With r²SCAN, we obtain for Mn substituting for Mo at the coincidence interface of tetragonal MoSi2(110) with Si-terminated 3C-SiC(111) (most stable site, one solute atom per 0.71 nm², matched at 4:9 surface cells, rotated by 0.1°, SiC strained by -2% and -2.3%) (remark: an idealized interface, with no sites tried inside the SiC) a shortest Mn-Si distance from the solute of 2.37 Å, a shortest Mn-Mo distance from the solute of 3.02 Å, a Bader charge of the Mn solute of -0.04 e, a Hirshfeld magnetic moment of the Mn solute of 0.00 μB and a Voronoi volume of the Mn solute of 12.4 Å³.
Calculations on Mn_Co at the Si-terminated CoSi2(111)/N-terminated WC-type TaN(0001) coincidence interface (most stable site, solute coverage 1 atom per 0.86 nm², 7:12 coincidence cell, 10.9° rotation, TaN strained -2.2% and -2.2%) with r²SCAN (remark: an idealized interface, with no sites tried inside the TaN; a lower structure may exist; the clean interface may be only metastable) yield a shortest Mn-Si distance from the solute of 2.27 Å, a shortest Mn-Co distance from the solute of 2.68 Å, a Bader charge of the Mn solute of -0.02 e, a Hirshfeld magnetic moment of the Mn solute of 0.24 μB and a Voronoi volume of the Mn solute of 10.9 Å³.